Simulation summary

Within r2SCAN meta-GGA, RbThF5 in C2/c is found to have a ²²⁹Th quadrupolar coupling C_Q of 1695.7 MHz.